First-principles data

With r²SCAN+rVV10, we obtain for the reaction SiH4(g) → SiH3* + H* (dissociative adsorption; SiH3 goes to the C atom and H to the Si atom) at an atom of a step's edge and a top atom bonded to it (bare C and bare Si) on 4H-SiC(0001) with bilayer-height steps and H termination away from the reaction site (2.62 nm² surface cell) a r(Si-C), bond formed, in the product geometry of 1.91 Å and a r(H-Si), bond formed, in the product geometry of 1.49 Å.